formula, system, functional, remark, result
COOH on O/Ru(0001) at an O precoverage of 9.8 atoms/nm², 1.02 nm² of surface per periodic cell, RPBE//rev-vdW-DF2, the same calculation in rev-vdW-DF2 missed its lab check on clean surfaces, "ΔE_form with H₂O, CH₄ and H₂ gases as the energy reference 2.39 eV; adsorption energy difference from the bare surface (positive if weaker) 0.52 eV"
CH₃O on F/Rh(111) at an F precoverage of 9.9 atoms/nm², 1.01 nm² of surface per periodic cell, optB88-vdW//rev-vdW-DF2, the same calculation in rev-vdW-DF2 missed its lab check on clean surfaces, "ΔE_form with CH₄, H₂O and H₂ gases as the energy reference 0.54 eV; adsorption energy difference from the bare surface (positive if weaker) -0.22 eV"
NH₂NH on the (321) surface of molybdenum precovered with 9.0 CO species per nm², 1.11 nm² of surface per periodic cell, RPBE//rev-vdW-DF2, "the same calculation in rev-vdW-DF2 missed its lab check on clean surfaces; the layer rearranges into a higher form than its reference, and a lower one may exist; the layer has a lower arrangement that the search missed; the search may have missed a lower arrangement of the layer", formation energy referenced to gas-phase NH₃ and H₂ 1.23 eV; adsorption energy difference from the bare surface (positive if weaker) 0.69 eV
O_i at the SiO₂/Al₀.₂₅Ga₀.₇₅N interface for both polarities of Al₀.₂₅Ga₀.₇₅N, "0.5 Å into the amorphous SiO2 from interface 2, the N face, (000-1), of Al0.25Ga0.75N against SiO2, bonded to 2 Si at charge 0, bonded to 1 Ga + 1 Si at charge -2, Fermi level at the VBM of Al0.25Ga0.75N, against O2 molecules", HISS, one site in one model; the defect moves or rebonds away from this site; not checked against measurements, formation energy (q = 0) -0.78 eV
H_i near the SiO₂/4H-SiC(11̄00) interface, "d = 5.6 Å into a-SiO₂ (interface 2), coordination 1 O for charge +1 and 1 O for charge -1, Fermi level at the 4H-SiC valence-band maximum, μ from H₂ molecules", HISS, "one site in one model; includes a wider rearrangement of the stack; its rebonding leaves an atom further out short of a bond; involves a charge that breaks a bond of the interface's own; the H stays a proton, with its electrons on the stack's own atoms; not converged with the cell's size; its depth differs with its charge; not checked against measurements", formation energy (q = -1) 2.18 eV
"AlHI adsorbate on D0₂₃-type ZrAl₃(110), Al termination", -, r2SCAN+rVV10//rev-vdW-DF2, the same calculation in rev-vdW-DF2 missed its lab check, E_f relative to Al(s) and HI(g) -1.98 eV
Ga on Si's site near the interface of Si3N4 on the polar faces of GaN, "0.8 Å into the amorphous Si3N4 from interface 2, the N face, (000-1), of GaN against Si3N4, at a site bonded to 4 N, Fermi level at the VBM of GaN, against α-Ga and Si", HSE06, one site in one model; a hybrid's energy for a metal is a doubtful reference; not checked against measurements, formation energy (q = 0) 3.51 eV; formation energy (q = -1) 4.32 eV
PF₂ on Al-terminated NiAl(100), -, optB88-vdW//rev-vdW-DF2, the same calculation in rev-vdW-DF2 missed its lab check; an adsorbate has partly split, "ΔE_form with HF, PH₃ and H₂ gases as the energy reference -3.56 eV"
atomic Ni adsorbed on Ni-terminated δ-Ni2Si(100) (axes b < a < c) precovered with 1.9 PF3 per nm², 1.05 nm² of surface per periodic cell, rev-vdW-DF2, this method missed its lab check on clean surfaces, ΔE_form vs. Ni(s) 0.08 eV; adsorption energy difference from the bare surface (positive if weaker) 0.02 eV
CHCNH adsorbed on CoSi₂(110) exposing both Co and Si atoms, -, rev-vdW-DF2, this method missed its lab check, "ΔE_form with CH₄, NH₃ and H₂ gases as the energy reference 2.88 eV"
W_Hf near the amorphous HfO₂/WSe₂ monolayer heterointerface, "5.9 Å into the amorphous HfO2 from interface 1, at a site bonded to 7 O, Fermi level at the VBM of monolayer WSe2, against bcc W and hcp Hf", HSE06+D3(BJ), one site in one model; a hybrid's energy for a metal is a doubtful reference; not checked against measurements, formation energy (q = +2) 5.92 eV; formation energy (q = +1) 6.20 eV; formation energy (q = 0) 6.79 eV
"SiH₃SiHSiH₃* on Co/Si-terminated CoSi(100) bearing 3.2 pre-adsorbed N,N′-dimethylacetamidinate (Me-amd) ligands per nm²", "1.56 nm² cell, Me-amd: N,N'-dimethylacetamidinate", r2SCAN+rVV10//rev-vdW-DF2, the same calculation in rev-vdW-DF2 missed its lab check on clean surfaces; the layer has a lower arrangement that the search missed; the slab's lower magnetic state isn't used, formation energy referenced to gas-phase SiH₄ and H₂ -0.05 eV
near-interface Al_Hf in an a-HfO₂/a-Al₂O₃ stack, "1.6 Å into the amorphous HfO2 from interface 2, at a site bonded to 7 O, Fermi level at the VBM of amorphous HfO2, against fcc Al and hcp Hf", HISS, one site in one model; includes a wider rearrangement of the stack; not converged with the cell's size; a hybrid's energy for a metal is a doubtful reference; not checked against measurements, formation energy (q = -1) 4.99 eV
intact O₂ molecule in the interstitial space of amorphous In–Ga–Zn oxide (In/Ga/Zn = 4/2/3), "at a site beside a void where it rests at charge 0 as a triplet O2 molecule, with O bonded to Zn at 2.32 Å, Zn at 2.37 Å, and O bonded to Zn at 2.23 Å, Fermi level at the conduction band minimum, against O2 gas", r2SCAN, "a learned potential made the glass; not checked against measurements, and a related check on crystals missed; without dispersion; one site in one model; includes a lasting rearrangement of the glass", "defect formation energy, q = -1 0.42 eV"
Zr(N(CH3)2)3Cp adsorbed on Si-terminated ZrSi2(021) (axes c < a < b), -, r2SCAN+rVV10//rev-vdW-DF2, the same calculation in rev-vdW-DF2 missed its lab check, formation energy referenced to the free CpZr(N(CH₃)₂)3 molecule -1.52 eV; formation energy w.r.t. Zr(s) + CH₄(g) + NH₃(g) + H₂(g) 8.90 eV
oxygen interstitial (O_i) in amorphous Ga-Zn oxide with Ga:Zn = 1:1, "site that relaxes to a peroxide ion in charge state 0, with one O bonded to two Ga at 1.92 and 1.93 Å and the second O to two Zn at 2.04 and 2.13 Å, EF = E_CBM, μ referenced to ½O₂", DD-PBE0, "a learned potential made the glass; not checked against measurements, and a related check on crystals missed; a single hole may be bound too weakly; one site in one model; may include the glass's own relaxation; a lower form of another sort isn't counted", "defect formation energy, q = -1 -0.28 eV"
"interstitial O near the SiO₂/Si₀.₇₅Ge₀.₂₅(001) interface, with the Si₀.₇₅Ge₀.₂₅ strained to Si", "0.8 Å into the Si0.75Ge0.25 from interface 2, bonded to 2 Si at charge 0, bonded to 2 Si at charge -2, Fermi level at the VBM of Si0.75Ge0.25, against O2 molecules", r2SCAN, one site in one model; not checked against measurements, formation energy (q = 0) -4.24 eV
Al(N(CH3)2) adsorbed on Al/Co-terminated CoAl(110) precovered with 14.3 Al per nm², 0.91 nm² of surface per periodic cell, rev-vdW-DF2, this method missed its lab check on clean surfaces, formation energy w.r.t. Al(s) + CH₄(g) + NH₃(g) + H₂(g) 0.60 eV; adsorption energy difference from the bare surface (positive if weaker) 0.60 eV
near-interface N_O in an a-SiO₂/a-InGaZnO₄ stack, "3.0 Å into the amorphous InGaZnO4 from interface 1, at a site bonded to 1 Ga + 1 In + 2 Zn, Fermi level at the VBM of amorphous InGaZnO4, against N2 molecules and O2 molecules", r2SCAN, one site in one model; not converged with the cell's size; not checked against measurements, formation energy (q = 0) 4.75 eV
Rh(cyclo[CCHCHCHCH]) adsorbed on Al/Rh-terminated RhAl(110) precovered with 3.0 Cl per nm², 1.01 nm² cell, optB88-vdW//rev-vdW-DF2, the same calculation in rev-vdW-DF2 missed its lab check on clean surfaces, "formation energy with Rh(s), CH₄(g) and H₂(g) as reference states 5.98 eV"
V_O in a-In-W-O (In:W = 5:1), "mean over sites, EF = Ec, versus ½O₂", DD-PBE0, "a learned potential made the glass; not checked against measurements; single trapped electrons weren't searched, and may be lower in hybrids; at some sites another trap is over 1 eV lower", "defect formation energy, q = 0 3.55 eV"
"H adatom on Cl-precovered (6.3 per nm²), Si-terminated PtSi(011) (axes b < a < c)", 1.58 nm² of surface per periodic cell, rev-vdW-DF2, this method missed its lab check on clean surfaces; the surface itself rearranges, formation energy with H₂(g) as the reference state -0.04 eV; adsorption energy difference from the bare surface (positive if weaker) 0.60 eV
Si vacancy near the Si₃N₄/Si(001) interface, "4-fold Si-coordinated site in Si, 2.5 Å away from interface 1, EF = EV(Si), μ from elemental Si", r2SCAN, one site in one model; includes a wider rearrangement of the stack; the carrier is trapped on other atoms nearby; its rebonding leaves an atom further out short of a bond; not converged with the cell's size; not checked against measurements, formation energy (q = +1) 2.84 eV; formation energy (q = -1) 3.37 eV
SiClN(CH₃)₂ adsorbed on the Si-terminated HfSi(210) surface (b < c < a), -, rev-vdW-DF2, this method missed its lab check, "formation energy referenced to gas-phase CH₄, NH₃, SiH₄, HCl and H₂ -0.86 eV"